First-principles data

Ta on Hf's site next to Zr on Hf's site in monoclinic HfO2 (P21/c) (charge -1, spin 1, about C1 symmetry, nucleus: O with 3 Hf at 2.12 to 2.24 Å and 1 Ta at 2.20 Å, 2.2 Å from the atom with the most spin) was studied in PBEsol on HSE06 geometries, where its isotropic ¹⁷O hyperfine coupling a equals 1.08 MHz, its axial ¹⁷O hyperfine coupling b (A∥ = a + 2b) equals -2.63 MHz, its quadrupole coupling eQVzz/h of ¹⁷O equals -1.26 MHz and its net spin on the atom (in its Voronoi cell) equals 0.070 electrons.
Within PBEsol on HSE06 geometries, Cl on O's site next to N on O's site in monoclinic ZrO2 (P21/c) (charge +1, spin 1/2, on the O site with 3 Zr at a mean 2.09 Å and the O site with 3 Zr at a mean 2.09 Å, about C1 symmetry, nucleus: O with 3 Zr at 2.10 to 2.13 Å, 2.72 Å from the atom with the most spin) (remark: this charge is never the stable one) is found to have an isotropic ¹⁷O hyperfine coupling a of -16.5 MHz, an axial ¹⁷O hyperfine coupling b (A∥ = a + 2b) of -8.09 MHz, a quadrupole coupling eQVzz/h of ¹⁷O of 1.37 MHz and a net spin on the atom (in its Voronoi cell) of 0.053 electrons.